Simulation summary

DFT-r2SCAN gives Rb3Ac2PuO6 [C2/m, #12] a DOS effective mass md* of the conduction band of 0.44 m_e, an effective density of states in the conduction band at room temperature of 7.3e+18 per cm³, an energy separation to the next conduction band of the same spin of 0.12 eV, a density of states effective mass of holes of 22 m_e, a NV (300 K) of 2.6e+21 per cm³ and a VB1–VB2 splitting in the spin channel of the VBM of 0.11 eV.
r2SCAN+U+rVV10 gives Cr3SCl7 [P3m1, #156] a DOS effective mass md* of the conduction band of 3.6 m_e, an effective density of states in the conduction band at room temperature of 1.7e+20 per cm³, an energy separation to the next conduction band of the same spin of 0.00 eV, an exchange splitting between the conduction band minima of the two spin channels of 0.85 eV, a hole mass of 8.8 m_e and a density of states effective mass of holes of 5.1 m_e.
r2SCAN+rVV10 gives Cs5Br4F [I4, #79] a DOS effective mass md* of the conduction band of 0.39 m_e, an effective density of states in the conduction band at room temperature of 6.2e+18 per cm³, an energy offset of the second conduction band from the first of 1.01 eV, a hole mass of 3.9 m_e, a density of states effective mass of holes of 11 m_e and a NV (300 K) of 9.2e+20 per cm³.
r2SCAN+rVV10 gives Cs3SbO4 [Pnma, #62] a DOS effective mass md* of the conduction band of 0.46 m_e, an effective density of states in the conduction band at room temperature of 7.8e+18 per cm³, an energy offset of the second conduction band from the first of 0.69 eV, a hole mass of 5.4 m_e, a density of states effective mass of holes of 5.6 m_e and a NV (300 K) of 3.3e+20 per cm³.
r2SCAN+rVV10 predicts that C4H16N2O10 [P-1] has a DOS effective mass md* of the conduction band of 4.7 m_e, an effective density of states in the conduction band at room temperature of 2.5e+20 per cm³, an energy offset of the second conduction band from the first of 0.07 eV, a hole mass of 33 m_e, a density of states effective mass of holes of 17 m_e and a NV (300 K) of 1.8e+21 per cm³.
DFT-r2SCAN gives NaCuCdS2 [P3m1, #156] a DOS effective mass md* of the conduction band of 0.19 m_e, an effective density of states in the conduction band at room temperature of 2.1e+18 per cm³, an energy offset of the second conduction band from the first of 1.56 eV, a hole mass of 0.65 m_e, a density of states effective mass of holes of 2.4 m_e and a NV (300 K) of 9.6e+19 per cm³.
r2SCAN+rVV10 gives BaSn2I6 [R-3m, #166] a DOS effective mass md* of the conduction band of 0.58 m_e, an effective density of states in the conduction band at room temperature of 1.1e+19 per cm³, an energy offset of the second conduction band from the first of 0.08 eV, a hole mass of 1.6 m_e, a density of states effective mass of holes of 2.7 m_e and a NV (300 K) of 1.1e+20 per cm³.
r2SCAN+U+rVV10 gives Cs2TiI5 [I4mm, #107] a DOS effective mass md* of the conduction band of 12 m_e, an effective density of states in the conduction band at room temperature of 1e+21 per cm³, an energy separation to the next conduction band of the same spin of 0.00 eV, a hole mass of 5.3 m_e, a density of states effective mass of holes of 5.1 m_e and a NV (300 K) of 2.9e+20 per cm³.
DFT-r2SCAN gives K2NaPO4 [I-4, #82] a DOS effective mass md* of the conduction band of 0.51 m_e, an effective density of states in the conduction band at room temperature of 9.1e+18 per cm³, an energy offset of the second conduction band from the first of 2.71 eV, a hole mass of 13 m_e, a density of states effective mass of holes of 21 m_e and a NV (300 K) of 2.4e+21 per cm³.
DFT-r2SCAN predicts that cubic perchlorate of potash [F-43m, #216] has a DOS effective mass md* of the conduction band of 0.62 m_e, an effective density of states in the conduction band at room temperature of 1.2e+19 per cm³, an energy offset of the second conduction band from the first of 1.65 eV, a hole mass of 3.7 m_e, a density of states effective mass of holes of 17 m_e and a NV (300 K) of 1.7e+21 per cm³.
DFT-r2SCAN gives K2SbClF6 [P1, #1] a DOS effective mass md* of the conduction band of 0.96 m_e, an effective density of states in the conduction band at room temperature of 2.4e+19 per cm³, an energy offset of the second conduction band from the first of 2.96 eV, a hole mass of 12 m_e, a density of states effective mass of holes of 10 m_e and a NV (300 K) of 8.4e+20 per cm³.
r2SCAN+rVV10 predicts that Cu2CdGeTeSe3 [Cm, #8] has a DOS effective mass md* of the conduction band of 0.044 m_e, an effective density of states in the conduction band at room temperature of 2.3e+17 per cm³, an energy offset of the second conduction band from the first of 1.60 eV, a hole mass of 0.61 m_e, a density of states effective mass of holes of 1.0 m_e and a NV (300 K) of 2.6e+19 per cm³.